Calculated properties

Task: estimate the r²SCAN result for La₂NiAg [P2₁/m].
Answer: lanthanum 5d density of states at the Fermi energy per eV per lanthanum atom 1.06, lanthanum 4f density of states at the Fermi energy per eV per lanthanum atom 0.095, nickel 3d density of states at the Fermi energy per eV per nickel atom 0.31 and silver 4d density of states at the Fermi energy per eV per silver atom 0.039

Q: What does HSE06 give for Eu₃NbO₆ [P2₁/c]?
A: The calculated bandgap is 0.37 eV.

Task: estimate the HSE06 result for Ca₄CmO(BO₃)₃ [Cm].
Answer: calculated bandgap 5.61 eV

Task: estimate the r²SCAN result for Pd₆Ag₅Sb [Immm].
Answer: average volume per atom 16.4 Å^3/atom

Task: estimate the r²SCAN result for Sr3Au6Sn5 [Pmmn].
Answer: Bader partial charge averaged over Sr sites 1.42 e, Bader partial charge averaged over Au sites -0.86 e and Bader partial charge averaged over Sn sites 0.18 e

Task: estimate the r2SCAN+U result for Ca₃Fe₂O₇ [Cmc2₁].
Answer: formation energy per atom -2.41 eV per atom

Task: estimate the r2SCAN+rVV10 result for C₂₂H₂₄CuN₆O₁₀ [P1̄].
Answer: shortest H–O bond length 0.98 angstrom, shortest N–H bond length 1.04 angstrom, shortest H–C bond length 1.08 angstrom, shortest C–O bond length 1.23 angstrom, shortest N–C bond length 1.33 angstrom and closest C–C contact distance 1.37 angstrom

Task: estimate the r2SCAN+U result for Tl3PuF7 [Cm].
Answer: site-resolved magnetic moment (Pu) 3.51 μB

Q: What does r²SCAN give for Cu₂AlS₃ [Cc]?
A: The perceptual lightness L* is 38, the CIELAB a* (+ red, − green) is -4, the b* is -6 and the C* is 7.

Task: estimate the r2SCAN+rVV10 result for La₂USe₅ [Pnma].
Answer: me*[010] 1.1 m_e, electron effective mass along the a axis 2.9 m_e and electron effective mass along [001] 3.8 m_e

Task: estimate the r²SCAN result for Y5Ni2Au2 [Cmce].
Answer: average volume per atom 23.2 Å^3/atom

Q: What does r2SCAN+rVV10 give for CsY2InSe4 [P-6m2]?
A: The average volume per atom is 29.9 Å^3/atom.

Task: estimate the r²SCAN result for Pt₁₅Zn₄Sn [P4/mmm].
Answer: Bader partial charge averaged over Pt sites -0.30 e, Bader partial charge averaged over Zn sites 0.81 e and Bader partial charge averaged over Sn sites 1.24 e

Task: estimate the r²SCAN result for Sn-119 Moessbauer spectrometry of ScNiSn₃ [Cmmm].
Answer: average isomer shift relative to CaSnO₃ or SnO₂ 1.84 mm/s

Q: What does r²SCAN give for CaZnAl [Imm2]?
A: The density of states at the Fermi level is 0.37 per eV per atom.

Task: estimate the r²SCAN result for Na₂ScNpS₄ [P2/m].
Answer: me* (DOS) 0.54 m_e, NC (300 K) 9.9e+18 per cm³, separation between the lowest conduction band and the next one of the same spin 0.09 eV, exchange splitting between the conduction band minima of the two spin channels 0.22 eV, hole mass 0.75 m_e and mdh* 2.3 m_e

Task: estimate the r²SCAN result for AgVO₂F₂ [P2₁/m].
Answer: valence-band hole effective mass at an angle of 9° to the reciprocal axis c* 5.0 m_e, b-axis hole mass mh,b 8.0 m_e and mh* (9° from a) 12 m_e

Q: What does r2SCAN+U give for Rb₃Ag₂FeF₉ [P3̄m1]?
A: The site-resolved magnetic moment (Ag) is -0.28 μB and the site-resolved magnetic moment (Fe) is 4.04 μB.

Q: What does r²SCAN give for Tl₂MnGaO₆ [P1]?
A: The largest sphere-integrated spin magnetic moment is 3.23 μB.

Task: estimate the r2SCAN+rVV10 result for TlInGa₂Cl₈ [P3̄].
Answer: ΔE_hull 28 meV atom⁻¹, atomization energy per atom 3.13 eV per atom, calculated density 3.44 g/cc and ΔEf with SOC -1.313 eV per atom

Task: estimate the r²SCAN result for Hf4BCS2 [P2/m].
Answer: Re(ε) at 633 nm 5.6 and imaginary relative permittivity (2nk) at 633 nm 4.6

Q: What does r2SCAN+rVV10 give for C₁₀H₂₄AlN₃ [P1̄]?
A: The shortest H–C bond length is 1.09 angstrom, the shortest N–C bond length is 1.43 angstrom and the shortest Al–C bond length is 1.99 angstrom.

Task: estimate the r2SCAN+rVV10 result for SrLaTe₂ [R3̄m].
Answer: R at λ = 450 nm 20 %, R at λ = 550 nm 12 %, R at λ = 633 nm 12 % and R at λ = 650 nm 12 %

Task: estimate the r²SCAN result for TiSbS2 [C2/c].
Answer: ρλ along the worst axis 20.0 ×10⁻¹⁶ Ω m²